compound, symmetry, case, functional, remark, result
Al5Ni3PtCo, P4mm, "neutral Co on the Al site (site 5 of 5), cell size N_atoms = 40", MVS, doubtful, density of states N(E) averaged over approximately E_F ± 0.4 eV 0.523 states/eV per atom; spin polarisation near the Fermi level -16.25 %; net spin magnetic moment per cell 0.199 Bohr magnetons; largest local spin magnetic moment μ_spin 1.976 Bohr magnetons
Ga2AgAu5, I4/mcm, -, optPBE-vdW, -, density of states N(E) averaged over approximately E_F ± 0.4 eV 0.266 states/eV per atom
La2Cu2Ga, P4/mbm, "Ge substituting for Ga, 1 in 6", r2SCAN, -, density of states N(E) averaged over approximately E_F ± 0.4 eV 0.644 states/eV per atom
RhIrLa2Mg4, Amm2, "Ca at the Mg position (next to 2 Ir, 5 La, 4 Mg and 1 Rh), on 1 of 12 sublattice sites", HSE06, -, density of states N(E) averaged over approximately E_F ± 0.4 eV 0.513 states/eV per atom
CrZr10Sb4As, C2, "neutral Sb interstitial, cell size N_atoms = 32", r2SCAN+SOC, -, density of states N(E) averaged over approximately E_F ± 0.4 eV 0.694 states/eV per atom
Sn3Si5CGe7, Cm, -, LDA, -, density of states N(E) averaged over approximately E_F ± 0.4 eV 0.096 states/eV per atom
Al3N2P, I-4m2, "neutral Al vacancy (next to 4 N), cell size N_atoms = 54", PBEsol, -, density of states N(E) averaged over approximately E_F ± 0.4 eV 0.150 states/eV per atom
Ni3Sc3Mg2, P6_3/mcm, "neutral Sc on the Mg site, cell size N_atoms = 32", LDA, -, density of states N(E) averaged over approximately E_F ± 0.4 eV 0.845 states/eV per atom
Ir5Cr, Amm2, "neutral Cr vacancy, cell size N_atoms = 36", PBEsol, -, density of states N(E) averaged over approximately E_F ± 0.4 eV 0.922 states/eV per atom
TiCrCN, P-1, -, BLYP, -, density of states N(E) averaged over approximately E_F ± 0.4 eV 0.415 states/eV per atom; largest local spin magnetic moment μ_spin 2.008 Bohr magnetons
Cu4ZnSn, F-43m, -, PBEsol, -, density of states N(E) averaged over approximately E_F ± 0.4 eV 0.262 states/eV per atom
Ti2C, Fd-3m, "P substituting for C, 25% P", AM05, -, density of states N(E) averaged over approximately E_F ± 0.4 eV 0.782 states/eV per atom